Calculated properties

r2SCAN on HSE06 geometries predicts that the (Ti_Ga–Ge_Ga) defect complex in beta-Ga2O3 (C2/m, monoclinic) (charge +1, spin 1/2, on the Ga site with 4 O at a mean 1.84 Å and the Ga site with 6 O at a mean 2.00 Å, about C1 symmetry, nucleus: Ti with 6 O at 1.96 to 2.13 Å, part of the defect and with the most spin) (remark: transition-metal guests' couplings missed their lab check; much of the isotropic part may be the PAW potential's error; the orbital term is left out, and may be large; in a test radical the isotropic part was over 25% off the all-electron value) has an isotropic ⁴⁷Ti hyperfine coupling a of 24.9 MHz.
DD-PBE0 on HSE06 geometries gives Cr_Ti in antiferrodistortive SrTiO3 (charge -1, spin 3/2, about C1 symmetry, nucleus: Ti with 6 O at 1.91 to 2.02 Å, 3.88 Å from the atom with the most spin, mean of 3 alike) (remark: hardly checked against measurements for such a metal; some of the distortion may be the host's own; its structure isn't quite that of the measured centre) an isotropic ⁴⁷Ti hyperfine coupling a of 0.90 MHz and an axial ⁴⁷Ti hyperfine coupling b (A∥ = a + 2b) of -0.03 MHz.